Computed values

Q: What does r2SCAN give for ordered Ga0.5Al0.5Bi (space group Pmm2) ((001)-plane biaxial strain: -1.5%)?
A: The longest Ga bond length in the first coordination shell is 2.739 Å and the strain component in the direction normal to (001) is 1.465 %.

Q: What does PBEsol give for ordered GaSe0.5S0.5 (space group P2/m) (-0.5% [010] uniaxial strain)?
A: The longest Ga bond length in the first coordination shell is 2.523 Å and the mean transverse strain ε_trans is 0.202 %.

Task: estimate the r2SCAN result for AgGaTe2 (space group Amm2) (-0.8% [010] uniaxial strain).
Answer: longest Ga bond length in the first coordination shell 2.881 Å and mean transverse strain ε_trans 0.305 %

Task: estimate the r2SCAN result for Y2Mn2Ga2B (space group C2/m) ((100)-plane biaxial strain: +0.5%).
Answer: longest Ga bond length in the first coordination shell 2.586 Å and strain component in the direction normal to (100) -0.337 %

Q: What does r2SCAN give for InGa2AlAs4 (space group Pm) (-0.75% uniaxial strain along [100])?
A: The longest Ga bond length in the first coordination shell is 2.504 Å.

Task: estimate the r2SCAN result for Cr4Fe2AlGa (space group Pmmn) ((010)-plane biaxial strain: -2%).
Answer: longest Ga bond length in the first coordination shell 2.800 Å and strain component in the direction normal to (010) 1.331 %

Q: What does r2SCAN give for Ir2Ga5 (space group C2/c) (-1% [010] uniaxial strain)?
A: The longest Ga bond length in the first coordination shell is 3.040 Å and the mean transverse strain ε_trans is 0.251 %.

Task: estimate the r2SCAN result for Ca3Ga4Si2 (space group C2/m) (-1% uniaxial strain along [100]).
Answer: longest Ga bond length in the first coordination shell 2.413 Å and mean transverse strain ε_trans 0.172 %